Within DFT-HSE06, Zr_Hf–F_O in monoclinic hafnium oxide (minimum-energy configuration at every charge state) (remark: not checked against measurements) is found to have a lowest of the three principal elastic dipole components, charge -1, Fermi level pinned to the VBM (positive = lattice dilation) of 0.5 eV, an intermediate principal component of the defect elastic dipole in charge state -1, Fermi energy at the valence-band maximum, positive for a defect that expands the host of 4.0 eV and a largest elastic dipole eigenvalue at charge -1, Fermi energy at the valence-band maximum (positive if the lattice expands) of 11.1 eV.